Calculated properties

A surface Cu atom (bonded to 9 Cu, and to Cl of the adsorbate; 0.1 Å above the adsorbate-free surface's top heavy atom; one of 3 alike) beside intact adsorbed TaCl5 on bare Cu(111) (coverage 1.14 per nm²) was studied in r2SCAN+rVV10, where its minimum bond distance r_min(Cu–Cu) equals 2.52 angstrom, its longest Cu–Cu bond length equals 2.55 angstrom and its Cu–Cl bond length to the adsorbate equals 2.42 angstrom.